With HSE06 + SOC, we obtain for n-type carriers in HgCd<sub>2</sub>S<sub>3</sub> [Cc] a Seebeck coefficient at 600 K (doping 1e+18 per cm³) of -335 μV/K, a Seebeck coefficient at 600 K (doping 1e+19 per cm³) of -156 μV/K and a Seebeck coefficient at 600 K (doping 1e+20 per cm³) of -49 μV/K. Calculations on valence-band holes in CuTaO<sub>3</sub> [R-3] with r2SCAN + SOC (remark: The undoped crystal's own electrons and holes change the coefficient by 10 μV/K or more up to 10¹⁸ per cm³ at 900 K, and the second set's often at heavier doping and lower temperature too. Those values hang on the gap, and on giving electrons and holes the same relaxation time. r2SCAN usually makes a gap too narrow. HSE06 gives these bands a gap of 2.93 eV; The holes are so heavy that they may hop rather than move in bands, which the calculation assumes) yield a Seebeck coefficient at 600 K (doping 1e+18 per cm³) of 904 μV/K, a Seebeck coefficient at 600 K (doping 1e+19 per cm³) of 706 μV/K, a Seebeck coefficient at 600 K (doping 1e+20 per cm³) of 508 μV/K and a Seebeck coefficient at 600 K (doping 1e+21 per cm³) of 309 μV/K. With HSE06 + SOC, we obtain for holes in TiP2S6 [Fdd2] a Seebeck coefficient at 600 K (doping 1e+18 per cm³) of 729 μV/K, a Seebeck coefficient at 600 K (doping 1e+19 per cm³) of 530 μV/K, a Seebeck coefficient at 600 K (doping 1e+20 per cm³) of 332 μV/K and a Seebeck coefficient at 600 K (doping 1e+21 per cm³) of 134 μV/K. Calculations on valence-band holes in triclinic calcium arsenate fluoride apatite with HSE06 + SOC (remark: The holes are so heavy that they may hop rather than move in bands, which the calculation assumes) yield a Seebeck coefficient at 600 K (doping 1e+18 per cm³) of 837 μV/K, a Seebeck coefficient at 600 K (doping 1e+19 per cm³) of 639 μV/K, a Seebeck coefficient at 600 K (doping 1e+20 per cm³) of 441 μV/K and a Seebeck coefficient at 600 K (doping 1e+21 per cm³) of 244 μV/K. Calculations on valence-band holes in CaRh<sub>2</sub>Si<sub>2</sub> [I4/mmm] with r2SCAN + SOC (remark: The undoped crystal's own electrons and holes change the coefficient by 10 μV/K or more up to 10²¹ per cm³ at 300 K, up to 10²¹ at 600 K and up to 10²¹ at 900 K, and the second set's often at heavier doping and lower temperature too. Those values hang on the overlap, and on giving electrons and holes the same relaxation time. HSE06 gives these bands no gap) yield a Seebeck coefficient at 600 K (doping 1e+18 per cm³) of 0 μV/K, a Seebeck coefficient at 600 K (doping 1e+19 per cm³) of 0 μV/K, a Seebeck coefficient at 600 K (doping 1e+20 per cm³) of 0 μV/K and a Seebeck coefficient at 600 K (doping 1e+21 per cm³) of 0 μV/K. With r2SCAN + SOC, we obtain for n-type carriers in K<sub>5</sub>AuAs<sub>2</sub> [P6<sub>3</sub>/mmc] (remark: The undoped crystal's own electrons and holes change the coefficient by 10 μV/K or more up to 10¹⁸ per cm³ at 900 K, and the second set's often at heavier doping and lower temperature too. Those values hang on the gap, and on giving electrons and holes the same relaxation time. r2SCAN usually makes a gap too narrow. HSE06 gives these bands a gap of 1.00 eV) a Seebeck coefficient at 600 K (doping 1e+18 per cm³) of -427 μV/K, a Seebeck coefficient at 600 K (doping 1e+19 per cm³) of -237 μV/K and a Seebeck coefficient at 600 K (doping 1e+20 per cm³) of -92 μV/K. With r2SCAN + SOC, we obtain for valence-band holes in Cu<sub>2</sub>CdGeTe<sub>3</sub>S [Cm] (remark: The undoped crystal's own electrons and holes change the coefficient by 10 μV/K or more up to 10¹⁸ per cm³ at 300 K, up to 10¹⁹ at 600 K and up to 10²⁰ at 900 K, and the second set's often at heavier doping and lower temperature too. Those values, of which some even have their sign reversed, hang on the gap, and on giving electrons and holes the same relaxation time. r2SCAN usually makes a gap too narrow. HSE06 gives these bands a gap of 0.66 eV) a Seebeck coefficient at 600 K (doping 1e+18 per cm³) of -34 μV/K, a Seebeck coefficient at 600 K (doping 1e+19 per cm³) of 187 μV/K, a Seebeck coefficient at 600 K (doping 1e+20 per cm³) of 175 μV/K and a Seebeck coefficient at 600 K (doping 1e+21 per cm³) of 90 μV/K. With r2SCAN + SOC, we obtain for n-type carriers in Be<sub>2</sub>Sn<sub>2</sub>As<sub>3</sub>P [C2] (remark: The undoped crystal's own electrons and holes change the coefficient by 10 μV/K or more up to 10¹⁸ per cm³ at 900 K, and the second set's often at heavier doping and lower temperature too. Those values hang on the gap, and on giving electrons and holes the same relaxation time. r2SCAN usually makes a gap too narrow. HSE06 gives these bands a gap of 1.26 eV) a Seebeck coefficient at 600 K (doping 1e+18 per cm³) of -546 μV/K, a Seebeck coefficient at 600 K (doping 1e+19 per cm³) of -350 μV/K, a Seebeck coefficient at 600 K (doping 1e+20 per cm³) of -174 μV/K and a Seebeck coefficient at 600 K (doping 1e+21 per cm³) of -94 μV/K.